formula	space group	case	method	computed band gap [eV]
Bi2Fe2.5Al1.5O9	Pbam	configurationally random alloy	hybrid DFT (HSE06)	3.78
Cr1 Mn2 O5	P2/c	-	r2SCAN+U	0.44